{"compound": "clean W(110) surface", "system": "reaction HfCl4 → HfCl3* + Cl* at a full inhibitor layer of butylsilane (bound by SiH3(nBu) → SiC4H11* + ½ H2; 4.7 per nm²), 1.48 nm² cell", "method": "r²SCAN+rVV10", "remark": "not checked against measurements; from a constrained structure, not a true saddle; other bonds change too; the top may be a constrained point on the way into the layer", "TS energy relative to separated reactants [eV]": 1.02, "TS energy on the inhibited surface relative to that on the uninhibited surface, each at its best site [eV]": 4.04}
{"compound": "amorphous HfO2 with 6.7 OH/nm²", "system": "reaction [C6H6N]* + ZrCl4 → Cl* + [C6H6N]ZrCl3 at a full inhibitor layer of aniline (bound by aniline + OH* → C6H6N* + H2O; 4.2 per nm²), 1.19 nm² cell", "method": "r²SCAN+rVV10", "remark": "one patch of a glass that a learned potential made", "Bader charge on the reacting Hf atom in the transition state [e]": 2.65, "Bader charge on the reacting N atom in the transition state [e]": -1.30, "Bader charge on the reacting Zr atom in the transition state [e]": 2.36, "Bader charge on the reacting Cl atom in the transition state [e]": -0.69}